{"compound": "I3RbZn", "space_group": "C2/m", "method": "SevenNet-0+D3(BJ) (machine-learned potential)", "remark": "without LO-TO splitting", "ω_max(Γ) [1/cm]": 187}
{"compound": "Cd2ZnSe3", "space_group": "P31m", "system": "(10-10) surface, 18.8 Å film", "method": "WC", "remark": "doubtful: it includes the strain energy of another functional's geometry", "surface energy [J/m2]": 0.4}
{"compound": "ferroelectric LiNbO3", "space_group": "R3c", "system": "Re substituting for Nb, 1 in 8", "method": "DFT (r2SCAN)", "unit-cell parameter a [Å]": 5.126, "lattice parameter c [Å]": 13.84, "average distance from the dopant site to its 6 nearest neighbors [Å]": 1.962, "volume change per atom [%]": -0.731}
{"compound": "AsGa2In4P5", "space_group": "Cm", "method": "DFT (r2SCAN)", "unit-cell parameter a [Å]": 13.53, "unit cell dimension b [Å]": 4.082, "lattice parameter c [Å]": 11.63}
{"compound": "AsFrSn(10-10) surface", "space_group": "P6_3mc", "system": "slab thickness = 3.7 Å", "method": "HISS+SOC", "calculated direct gap E_g,dir [eV]": 1.317}
{"compound": "AgCaS4Ta", "space_group": "Cmcm", "system": "antimony-for-calcium substitution, sublattice concentration 1/4", "method": "DFT (r2SCAN)", "calculated largest gap near E_F [eV]": 1.251, "calculated energy gap between occupied and unoccupied states [eV]": 0.165}
{"compound": "Co3Fe2Pt5", "space_group": "P4/mmm", "system": "iridium-for-platinum substitution (site 1 of 3), Ir doping level: 10%", "method": "DFT (PBEsol)", "density of states within about 0.4 eV of the Fermi energy [states/eV per atom]": 1.114, "near-E_F spin polarization [%]": -37.18, "total spin moment per cell [μ_B]": 26.47, "highest spin moment of any atom [μ_B]": 2.905}
{"compound": "O4PtSn(100) surface", "space_group": "Cmmm", "system": "slab thickness = 9.8 Å", "method": "BEEF-vdW", "surface energy [J/m2]": 1.4}